DFT results

Crystal & System & Method & Remark & Arrhenius activation energy of the reaction from the adsorbed state (250 °C) [eV] & Log10 of the prefactor of the reaction from the adsorbed state in s⁻¹ (250 °C) & Log10 of the rate constant of the reaction from the adsorbed state in s⁻¹ (250 °C) & Log10 of the reverse rate constant in s⁻¹ (250 °C) & Log10 of the reaction probability per collision (250 °C) \\
\hline
a-SiO$_{2}$ (4.1 OH/nm²) & reaction O-H* + Hf(NMe2)4 → O-Hf(NMe2)3* + HNMe2 (Hf(NMe2)4 = tetrakis(dimethylamido)hafnium) at a full inhibitor layer of tris(dimethylamino)(methyl)silane (bound by SiMe(NMe2)3 + H* → SiC5H15N2* + C2H7N; 1.4 per nm²), 10 Pa gas pressure, 1.45 nm² cell & transition-state theory on r²SCAN+rVV10 & not checked against measurements; one patch of a glass that a learned potential made; the slab has a lower form; with estimated vibrations & 0.58 & 9.6 & 4.0 & 5.4 & -7.1 \\